Simulation summary

At the MACE-MPA-0 (machine-learned potential) level, HfTiSi in P4/nmm (uniaxial strain ∥ [110]: +1.6%) shows a volume per atom of 17.3 Å³/atom.